* MgY3N [Pm-3m], on the lattice of MgSc3N: OFR2 density of states N(E) averaged over approximately EF ± 0.2 eV 0.761 states/eV per atom
* Ru₂Ga₃ [I4/mmm, no. 139]: PBEsol+SOC (remark: doubtful) density of states N(E) averaged over approximately EF ± 0.2 eV 0.416 states/eV per atom
* Al4N2PSb [Pm], +1% uniaxial strain along [001]: MGGAC density of states N(E) averaged over approximately EF ± 0.2 eV 0.106 states/eV per atom
* LaRuSn3 [I4mm]: r²SCAN density of states N(E) averaged over approximately EF ± 0.2 eV 0.401 states/eV per atom, ħω_p (directional average) 3.530 eV, intraband plasma energy for polarisation parallel to the basal plane 3.013 eV, unscreened plasma frequency along c 4.385 eV, (ρλ)_avg over directions 22.52 10⁻¹⁶ Ω m², ρ0λ within the basal plane 29.50 10⁻¹⁶ Ω m²
* LaAuGa₂ [R-3m, no. 166]: HSE03 density of states N(E) averaged over approximately EF ± 0.2 eV 0.410 states/eV per atom, average vF 6.489 10⁵ m/s
* LaPtGe2Sn [I4mm]: HSE density of states N(E) averaged over approximately EF ± 0.2 eV 0.232 states/eV per atom, arithmetic mean of the Voigt and Reuss shear moduli 32.67 GPa, isotropic Young's modulus in the Voigt–Reuss–Hill (VRH) scheme 88.10 GPa, elastic stiffness coefficient c11 142.2 GPa, elastic stiffness coefficient c12 90.10 GPa, elastic stiffness coefficient c13 64.60 GPa
* W₃Fe₅ [P4/mmm, no. 123]: PBEsol+SOC density of states N(E) averaged over approximately EF ± 0.2 eV 0.793 states/eV per atom, largest local magnetic moment (spin contribution) 2.075 μ_B, largest magnitude of the atomic orbital moment μL 0.103 μ_B
* CeCoGe3 [I4mm], -0.5% uniaxial strain along [100]: r2SCAN+SOC density of states N(E) averaged over approximately EF ± 0.2 eV 1.200 states/eV per atom, energy relative to the unstrained structure 0.221 meV atom⁻¹, uniaxial normal stress (compression negative) -0.785 GPa
* WGeSi [I4mm, no. 107]: LDA density of states N(E) averaged over approximately EF ± 0.2 eV 0.152 states/eV per atom, average vF 5.088 10⁵ m/s
* WRu₄Al₃ [I4/mmm, no. 139], -1.5% strain applied along the [100] axis: HSE density of states N(E) averaged over approximately EF ± 0.2 eV 0.201 states/eV per atom, uniaxial normal stress (compression negative) -5.846 GPa
* TiNbNi2Zn2 [P-3m1], +2% uniaxial strain along [1-100]: r²SCAN density of states N(E) averaged over approximately EF ± 0.2 eV 0.427 states/eV per atom, energy relative to the unstrained structure 3.666 meV atom⁻¹, uniaxial normal stress (compression negative) 4.329 GPa
* Ca5Ga [P4/mmm]: GGA-PBEsol density of states N(E) averaged over approximately EF ± 0.2 eV 0.988 states/eV per atom, arithmetic mean of the Voigt and Reuss shear moduli 14.71 GPa, isotropic Young's modulus in the Voigt–Reuss–Hill (VRH) scheme 36.23 GPa, elastic stiffness coefficient c11 49.92 GPa, elastic stiffness coefficient c12 2.48 GPa, elastic stiffness coefficient c13 16.64 GPa
* CaGa4 [I4/mmm]: MS-B86bl density of states N(E) averaged over approximately EF ± 0.2 eV 0.211 states/eV per atom
* WZr₂TiN₄ [Pmm2, no. 25]: HSE density of states N(E) averaged over approximately EF ± 0.2 eV 0.288 states/eV per atom
* ScPt₂Sn [P6₃/mmc, no. 194]: WC density of states N(E) averaged over approximately EF ± 0.2 eV 0.442 states/eV per atom
* Ti₃Zn₂Ga [P4/mmm, no. 123], (001) plane strained biaxially by +1.5%: SCAN+rVV10 density of states N(E) averaged over approximately EF ± 0.2 eV 0.872 states/eV per atom, energy relative to the unstrained structure 1.329 meV atom⁻¹, average in-plane normal stress (+ tensile, − compressive) 0.900 GPa